DFT results

1. YAu2Al4Si (space group P4/nmm), Cu substituting for Au (5-fold site), 1 in 8: PET-OMAD-S (machine-learned potential) ΔE_sub 0.8 eV
2. GeSi3C (space group R-3m), (11-20) surface, 7.2 Å film: DFT (LDA) (remark: doubtful: it includes the strain energy of another functional's geometry) surface energy σ 1.3 J/m2